DFT results

I-42d AgGaS2(103) on I-42d AgGaSe2(103) was studied in r2SCAN+rVV10 (remark: not checked against measurements), where its barrier height for holes going from AgGaS₂ to AgGaSe₂ equals -0.35 eV and its barrier height for electrons going from AgGaSe₂ to AgGaS₂ equals 0.41 eV.